DFT results

When CoNaO4Sb (space group Imma) is calculated with r²SCAN+U, the calculated Eg (direct) is 1.71 eV.
We ran r²SCAN+rVV10 on AgCl2Na (space group P63mc) and found that its cell volume per atom is 21.3 A^3/atom.
When CoFeF6 (space group P21/c) (transition: Néel) is calculated with r²SCAN+U fit to orders, Monte Carlo, the T_N (fit to magnetic configurations) is 385 K.
When Cr3O8Tl (space group C2/m) is calculated with r²SCAN+U, the heat of formation is -1.77 eV per atom.